{"compound": "tetragonal (P4mm) PbTiO3(001) sandwiched between short-circuited Ir(001) electrodes", "system": "16 cation planes thick, ending in TiO2 below and PbO above, fcc Ir strained to fit the film, abrupt single-domain model, polarized toward the top interface, at the interface that the polarization points away from", "method": "r2SCAN+rVV10", "remark": "not checked against measurements", "areal density of O(film)–Ir(electrode) contacts [per nm²]": 13.3, "shortest O(film)–Ir(electrode) distance [angstrom]": 2.03, "average contact length d_avg from oxygen in the film to iridium in the electrode [angstrom]": 2.03, "areal density of Ti(film)–Ir(electrode) contacts [per nm²]": 26.6, "shortest Ti(film)–Ir(electrode) distance [angstrom]": 3.04, "average contact length d_avg from titanium in the film to iridium in the electrode [angstrom]": 3.04}